Calculated properties

With ωB97X-D3(BJ), we obtain for the protolytic elimination of CH4 from Sn(CH3O)3(CH3) + CH3OH to form Sn(CH3O)4 in the gas phase a reacting Sn-C bond length in reactant 1 of 2.09 Å, a MBO(Sn–C) for the reacting bond in the first reactant of 1.11, a net charge on the Sn atom in reactant 1 by Hirshfeld partitioning of 0.74 e, a length of the reacting H–O bond in the second reactant of 0.96 Å and a Mayer bond order of the second reactant's reacting hydrogen–oxygen bond of 0.98.
Calculations on the transition state of the gas-phase protolysis Sn(CH3)4 + HCOOH → Sn(HCOO)(CH3)3 + CH4 (singlet path) with ωB97X-D3(BJ) yield a breaking Sn–C bond length of 2.38 Å, a breaking-bond Sn-C MBO of 0.57, a breaking H–O bond length of 1.33 Å, a breaking-bond H-O MBO of 0.38, a length of the forming Sn–O bond of 2.50 Å and a Sn–O Mayer bond order (forming bond) of 0.31.
Calculations on the formation of Sn(GeH2CH3)(CH3)3 from Sn(CH3)4 and GeH2 via gas-phase insertion with ωB97X-D3(BJ) yield an interatomic distance of the former Sn–C bond in the product of 3.74 Å, a BO_Mayer(Sn–C) of the broken bond in the product of 0.00, a length of the newly formed Sn–Ge bond in the product of 2.57 Å, a Sn–Ge Mayer bond order in the product (new bond) of 0.89, a length of the newly formed Ge–C bond in the product of 1.96 Å and a Ge–C Mayer bond order in the product (new bond) of 1.06.